Computed values

Task: estimate the DD-RSH-CAM result for Ir on Mg's site in rutile MgF2 in P42/mnm.
Answer: emission linewidth at 300 K for hole capture by the 0 charge state 1.04 eV

Q: What does HSE06 give for a Be–Be defect pair (Be_Si–Be_Si) in 4H-silicon carbide in P63mc (4H polytype, charge -1, spin 1/2, on the hexagonal site of Si and the hexagonal site of Si, about C1 symmetry, nucleus: Si with 4 C at 1.86 to 1.90 Å, 1.86 Å from the atom with the most spin) (remark: the isotropic part lacks core polarization)?
A: The smallest-magnitude principal value of the ²⁹Si hyperfine tensor is 23.8 MHz, the ²⁹Si principal hyperfine coupling constant (intermediate in magnitude) is 25.1 MHz and the ²⁹Si HF tensor principal value A_ii (largest in magnitude) is 26.9 MHz.

Task: estimate the PBEsol on HSE06 geometries result for Cr on a lattice site in Ge (germanium) (at the measured lattice, charge 0, spin 1, about Td symmetry, nucleus: Ge with 4 Ge at 2.45 Å, 6.21 Å from the atom with the most spin, mean of 12 alike) (remark: may be spin-contaminated; the isotropic part lacks core polarization).
Answer: ⁷³Ge isotropic HF parameter a 0.86 MHz and ⁷³Ge dipolar hyperfine constant T (A∥ = a_iso + 2T) 0.31 MHz

Task: estimate the HSE06 result for Al on La's site next to interstitial O in hexagonal La2O3 in P-3m1 (charge +1, spin 1/2, about C1 symmetry, nucleus: La with 7 O at 2.34 to 2.82 Å, 5.02 Å from the atom with the most spin) (remark: the isotropic part lacks core polarization).
Answer: smallest-magnitude principal value of the ¹³⁹La hyperfine tensor 8.26 MHz, intermediate-magnitude principal value of the ¹³⁹La hyperfine tensor 8.34 MHz and largest-magnitude principal value of the ¹³⁹La hyperfine tensor 13.2 MHz

Q: What does RPBE on rescaled r²SCAN geometries give for a free-standing 1.05 nm diameter [10-10] nanowire of Re in P63/mmc (28 atoms per repeat) (remark: not checked against measurements)?
A: The energy ΔE above the bulk crystalline phase (T = 0 K) is 1.106 eV/atom and the excess energy per unit nominal surface area at 0 K is 3.10 J/m².

Task: estimate the r²SCAN on HSE06 geometries result for a Li–Ti defect pair (Li_Al–Ti_Al) in AlN (aluminum nitride) (charge +1, spin 1, about C1 symmetry, nucleus: Al with 4 N at 1.87 to 1.90 Å, 3.18 Å from the atom with the most spin) (remark: the ground state is unsure; the isotropic part lacks core polarization).
Answer: isotropic ²⁷Al HFCC -12.7 MHz and ²⁷Al dipolar hyperfine coupling b (A_∥ = a_iso + 2b) 0.41 MHz

Task: estimate the RPBE on r²SCAN geometries result for a substitutional La impurity at the Al site in PtAl2 (platinum dialuminide) in Fm-3m (chemical potentials bounded by the elemental phases or spontaneous vacancy formation, competing compounds not considered) (remark: not checked against measurements; may not be converged with the cell's size).
Answer: La impurity formation energy in the Pt-rich limit, referenced to bulk La 0.00 eV and La impurity formation energy in the Al-rich limit, referenced to bulk La 1.32 eV

Task: estimate the HSE06-D3(BJ) on r²SCAN+rVV10 geometries result for one H2O molecule on freestanding 1H-MoS2 monolayer with a one-ring vacancy cluster of three Mo and three S atomic columns (chemisorbed) (remark: one such state, which may not be the lowest).
Answer: largest antiparallel atomic moment, magnitude in the PAW sphere 0.58 Bohr magnetons, largest absolute atomic moment inside the PAW augmentation sphere 0.59 Bohr magnetons and calculated occupied–unoccupied gap at the Brillouin-zone centre (72-atom periodic sheet) 0.92 eV

Q: What does rev-vdW-DF2 give for Rh(Me-amd)(CO)2 adsorbed on Rh(111) precovered with 10.2 H per nm² (1.57 nm² cell, Me-amd: N,N'-dimethylacetamidinate) (remark: a ligand is bound by another atom than usual)?
A: The minimum Rh-Rh bond length between adsorbate and surface is 2.62 angstrom, the minimum adsorbate–surface N–Rh distance is 2.17 angstrom, the minimum adsorbate–surface C–Rh distance is 1.95 angstrom, the maximum Rh-N bond length within the adsorbate is 2.08 angstrom, the maximum C-N bond length within the adsorbate is 1.47 angstrom and the maximum Rh-C bond length within the adsorbate is 2.53 angstrom.

Q: What does r²SCAN give for an O atom (of a hydroxyl; neighbours Ga at 1.87 Å (which has 4 O), Ga at 2.22 Å (5 O); H at 0.969 Å; 0.97 Å from the defect) at interstitial H (charge +1; as a hydroxyl; nearest metals Ga at 2.4 Å, Ga at 2.7 Å, Ga at 3.1 Å, Ga at 3.3 Å and Ga at 3.3 Å) in Ga2O3 in the amorphous phase (remark: not checked against measurements; a learned potential made the glass; without the cell's charged background, about 0.2 eV higher per unit of positive charge; with the core hole its sign may differ)?
A: The O 1s XPS binding energy shift (initial-state approximation) referenced to the mean of all O sites in the defect-free film is 0.89 eV and the initial-state O 1s core-level binding energy shift relative to the same atom in the defect-free structure is 1.03 eV.

Q: What does r²SCAN give for InP (F-43m) with Y on 1.56% of the In sites (3.1×10²⁰ cm⁻³) (periodic array of neutral dopants, at the undoped r2SCAN+rVV10 lattice, no spin-orbit coupling) (remark: not checked against measurements)?
A: The mean energy of the Y d level in the conduction band relative to the VBM is 2.46 eV, the E_bottom(Y d level in CB) − E_V is 2.24 eV, the upper edge of the Y d level in the conduction band relative to the VBM is 2.59 eV, the occupancy of the Y d level in the conduction band is 0.0 % and the fraction of the conduction-band Y d level localized on Y is 33 %.

Q: What does B3LYP-D4/C-PCM give for the fourth intermediate in the aqueous cleavage of the Ge-N bond of GeF3-NHGe(OH)3 (a cluster model of the oxidised surface of a nitride of Ge) by acid hydrolysis with H3O⁺ (3 further explicit waters, etchant at 1 mol/L, associative path; at this point: adduct)?
A: The r(Ge–N_leaving) is 2.027 angstrom.